Calculated properties

- alpha-quartz SiO2, N_O–B_Si center, charge +1, spin 1/2, about C1 symmetry, nucleus: O with 1 N at 1.33 Å and 1 Si at 1.75 Å, 1.33 Å from the atom with the most spin: PBEsol on HSE06 geometries isotropic hyperfine parameter a for ¹⁷O -20.2 MHz, b(¹⁷O) in A∥ = a + 2b -48.2 MHz, ¹⁷O quadrupolar coupling constant C_Q -12.1 MHz, Voronoi spin population of the atom 0.276 electrons
- rutile GeO2 (P42/mnm), N on O's site, charge 0, spin 1/2, about C2v symmetry, nucleus: O with 3 Ge at 1.88 to 1.92 Å, 2.69 Å from the atom with the most spin, mean of 4 alike: PBEsol on HSE06 geometries isotropic hyperfine parameter a for ¹⁷O -4.75 MHz, b(¹⁷O) in A∥ = a + 2b -4.60 MHz, ¹⁷O quadrupolar coupling constant C_Q 7.48 MHz, Voronoi spin population of the atom 0.026 electrons
- ZnO, vanadium on the zinc site, charge +2, spin 1/2, about Cs symmetry, nucleus: O with 1 V at 1.80 Å and 3 Zn at 2.10 to 2.17 Å, 1.8 Å from the atom with the most spin: DD-PBE0 on HSE06 geometries isotropic hyperfine parameter a for ¹⁷O 3.38 MHz, b(¹⁷O) in A∥ = a + 2b -5.25 MHz, ¹⁷O quadrupolar coupling constant C_Q 0.83 MHz, Voronoi spin population of the atom 0.003 electrons
- sapphire (Al2O3), Zr_Al, charge -1, spin 1, about C3 symmetry, nucleus: O with 3 Al at 1.81 to 1.97 Å and 1 Zr at 2.23 Å, 2.23 Å from the atom with the most spin, mean of 3 alike: HSE06 isotropic hyperfine parameter a for ¹⁷O -1.76 MHz, b(¹⁷O) in A∥ = a + 2b -1.04 MHz, ¹⁷O quadrupolar coupling constant C_Q 2.87 MHz, quadrupole asymmetry parameter 0.66, Voronoi spin population of the atom 0.048 electrons, N_p↑ − N_p↓ in the atom's PAW sphere 0.004 electrons
- monoclinic HfO2 (P21/c, No. 14), Cr_Hf, charge +1, spin 1/2, about C1 symmetry, nucleus: O with 1 Cr at 1.83 Å and 2 Hf at 2.10 to 2.12 Å, 1.83 Å from the atom with the most spin: PBEsol on HSE06 geometries isotropic hyperfine parameter a for ¹⁷O 2.90 MHz, b(¹⁷O) in A∥ = a + 2b -5.36 MHz, ¹⁷O quadrupolar coupling constant C_Q -3.32 MHz, Voronoi spin population of the atom -0.004 electrons
- anatase TiO2, Fe_Ti, charge +2, spin 2, about Cs symmetry, nucleus: O with 1 Fe at 1.86 Å and 2 Ti at 1.99 to 2.01 Å, 1.86 Å from the atom with the most spin: HSE06 (remark: a lower, rearranged state exists) isotropic hyperfine parameter a for ¹⁷O -3.10 MHz, b(¹⁷O) in A∥ = a + 2b -4.65 MHz, ¹⁷O quadrupolar coupling constant C_Q -4.69 MHz, quadrupole asymmetry parameter 0.64, Voronoi spin population of the atom 0.030 electrons, s-orbital spin population in the atom's PAW sphere 0.001 electrons
- monoclinic ZrO2 (P21/c), Fe on Zr's site, charge +2, spin 3, about C1 symmetry, nucleus: O with 1 Fe at 1.85 Å and 2 Zr at 2.11 Å, 1.85 Å from the atom with the most spin: HSE06 isotropic hyperfine parameter a for ¹⁷O -2.25 MHz, b(¹⁷O) in A∥ = a + 2b 3.07 MHz, ¹⁷O quadrupolar coupling constant C_Q -5.32 MHz, quadrupole asymmetry parameter 0.11, Voronoi spin population of the atom -0.006 electrons, s-orbital spin population in the atom's PAW sphere 0.001 electrons
- ordered Hf0.5Zr0.5O2 (Pc, No. 7), Al_Zr, polar orthorhombic phase, Hf and Zr in alternate (001) planes, charge 0, spin 1/2, about C1 symmetry, nucleus: O with 1 Al at 1.99 Å, 1 Zr at 2.04 Å and 1 Hf at 2.15 Å, 2.45 Å from the atom with the most spin: DD-PBE0 on HSE06 geometries (remark: a lower, rearranged state exists) isotropic hyperfine parameter a for ¹⁷O -20.9 MHz, b(¹⁷O) in A∥ = a + 2b -19.9 MHz, ¹⁷O quadrupolar coupling constant C_Q -1.49 MHz, Voronoi spin population of the atom 0.117 electrons